First-principles data

[HSE06 on r²SCAN geometries] low-density a-InGaZnO4 (ρ = 4.75 g/cm³), O atom (bonded to 1 In and 2 Ga; to 1 In, 2 Ga and 1 Zn without the defect; 2.70 Å from the defect) at interstitial H (charge +1; as a hydroxyl; nearest metals Ga at 2.3 Å, Ga at 2.6 Å, In at 2.7 Å, Ga at 2.9 Å and Ga at 3.1 Å) (remark: such values missed their lab check; a learned potential made the glass; includes a lasting rearrangement of the glass): oxygen-17 quadrupolar coupling C_Q = 4.91 MHz